Simulation summary

SnPbTe₂ (#25) | HSE06 | formation energy: -0.37 eV/atom
Co₅Ir (#189) | GGA-PBEsol | formation energy: 0.01 eV/atom
Hg₆NbZr (#38) | r²SCAN | formation energy: 0.06 eV/atom
Zn₂K₂Rb₂SiGe (#8), Cm chemical order, 50% hetero-pairs | PET-MAD-S 1.6 (machine-learned potential) | formation energy: -0.15 eV/atom
W2B3 (Cmcm) | HSE06 | formation energy: -0.19 eV/atom
Al₂NbHf₅C₄ (#156) | GGA-PBEsol | formation energy: -0.83 eV/atom
Hf2Ti3Fe (R-3m) | r²SCAN | formation energy: -0.02 eV/atom
In₅BP₄Sb₂ (#6) | r²SCAN | formation energy: -0.17 eV/atom
Al₂Ga₂BAs₅ (#1), P1 chemical order, 63% hetero-pairs | LDA (remark: doubtful: it includes the strain energy of another functional's geometry) | formation energy: -0.23 eV/atom
Al₂MoTa₂W₃ (#6) | LDA (remark: doubtful: it includes the strain energy of another functional's geometry) | formation energy: -0.15 eV/atom
NiPdCo₂Pt₄ (#38) | HSE06 (remark: doubtful: it includes the strain energy of another functional's geometry) | formation energy: -0.30 eV/atom
Sn3NbS3Se5 (P3m1) | MACE-MPA-0 (machine-learned potential) (remark: doubtful: it includes the strain energy of another functional's geometry) | formation energy: -0.45 eV/atom